Crystal	Functional	Remark	Result
CuI, doped with 10^15 cm⁻³ Zn, grown at 350 °C with anion share 0.8	HSE (33% exact exchange) defect energies in mass action	-	log10 of the holes per cm³ 20.27
cubic (3C) SiC with aluminum doping of 10^20.5 cm⁻³, grown at 1400 °C, an anion share of 0.9 and a hydrogen pressure of 10^−1 bar	VASP (PBEsol with hybrid band edges)	hydrogen from H2 or its compound with the anion, whichever gives it the lower chemical potential	log10 of the holes per cm³ 20.06; log10 of the compensating charge per cm³ 20; supersaturation 0.820 eV
ZnTe doped to 10^17.5 cm⁻³ with lithium and grown at 600 °C with the anion chemical potential a fraction 1 of the way from the anion-poor to the anion-rich limit	VASP (PBEsol with hybrid band edges)	-	log10 of the holes per cm³ 17.32; acceptor level 0.0447 eV; log10 of the solubility per cm³ 20.10; supersaturation -0.407 eV
crystal of GaP with zinc doping of 10^17 per cm³, thermally annealed at 475 °C following 500 °C growth at anion share 0.5 under hydrogen at 10^−1 bar	HSE (33% exact exchange) defect energies in mass action	-	log10 of the holes per cm³ 16.97; supersaturation -0.238 eV
SnS doped to 10^19 cm⁻³ with sodium and grown at 350 °C with the anion chemical potential a fraction 1 of the way from the anion-poor to the anion-rich limit	VASP (PBEsol with hybrid band edges)	-	log10 of the holes per cm³ 19.02; acceptor level 0.00140 eV; supersaturation -0.236 eV
WS2, doped with 10^20.7 cm⁻³ Ta, grown at 800 °C with anion share 0.7 and 10^−3.5 bar of hydrogen, annealed at 425 °C	HSE06 defect energies with mass action	hydrogen from H2 or its compound with the anion, whichever gives it the lower chemical potential	log10 of the holes per cm³ 20.70; supersaturation 0.114 eV
GaAs, doped with 10^17.5 cm⁻³ Be, grown at 550 °C with anion share 0.5	VASP (PBEsol with hybrid band edges)	-	log10 of the holes per cm³ 17.46; acceptor level 0.0202 eV; log10 of the solubility per cm³ 19.41; supersaturation -0.634 eV
SnSe, doped with 10^19 cm⁻³ Na, grown at 600 °C with anion share 1	VASP (PBEsol with hybrid band edges)	-	log10 of the holes per cm³ 19.51; log10 of the compensating charge per cm³ 15.14; log10 of the solubility per cm³ 20.26; supersaturation -0.391 eV